We ran r²SCAN on the (112) CuAu-ordered GaAs0.5P0.5 surface (P-4m2) and found that its ionization energy is 5.32 eV. We ran HSE on ordered PbZr0.6Ti0.4O3 (Cm) and found that its calculated lowest direct bandgap is 3.88 eV, its calculated SOC-corrected band gap is 3.64 eV and its crystal density is 7.92 g/cm3. We ran HSE on La6Sn3N2 (I4/mmm) and found that its calculated E_gap is 0.00 eV. We ran r²SCAN on the (011) Sc2SnO5 surface (Cmcm) and found that its surface formation energy is 1.19 J/m^2. When BiScSe3 (Pnma) is calculated with r2SCANh, the magnetic moment is 0.00 μB per atom. We ran r²SCAN on interstitial F in Mn3CoSi4 (R3) and found that its relaxation volume of one F interstitial is 17.1 Å³ and its change in total magnetic moment of the cell on adding one F atom is 0.63 μB. We ran r²SCAN on LuMoO4 (P-1) and found that its bulk modulus B_0 is 112 GPa. When VAs (P63/mmc) is calculated with r2SCAN+rVV10, the cell volume per atom is 16.1 Å³/atom. When the (100) surface of TiPtZn2 (Fm-3m) is calculated with DFT-LDA, the surface formation energy is 1.76 J/m^2. We ran r2SCAN+U+rVV10 on Ba16BeMn7I48 (P-1) and found that its shear modulus μ is 9 GPa and its Young modulus is 24 GPa. When the (001) LaRh5P2 surface (Immm) is calculated with r²SCAN, the surface formation energy is 1.85 J/m^2. We ran r²SCAN on a neutral S vacancy in Y2GeS (I41/amd) and found that its change in total cell magnetization due to one vacancy is 0.00 μB. We ran r²SCAN on Cu at infinite dilution in Ta5Si3N (P63/mcm) and found that its solution energy of Cu is 0.45 eV, its dissolution energy of copper at saturation is 0.58 eV, its misfit volume of Cu is -0.2 Å³ and its enthalpy of solution at saturation relative to that from the pure element is 0.13 eV. We ran r²SCAN on the (10-12) Gd2Sn surface (P63/mmc) and found that its E_vac − E_F is 3.47 eV. We ran r²SCAN on LiMnHfSe4 (Imma) and found that its calculated E_gap is 0.21 eV. We ran r²SCAN on YTiO3F (C2/m) and found that its elongation of the equilibrium crystal shape is 1.02, its flatness of the minimum-surface-energy crystal shape is 1.16, its area fraction of the dominant facet family in the Wulff shape is 34 %, its area-averaged γ of the equilibrium crystal shape (ECS) is 0.76 J/m^2, its energy of formation of a 5 nm nanocrystal is -3.658 eV atom⁻¹ and its sphericity (Wulff construction) is 0.87.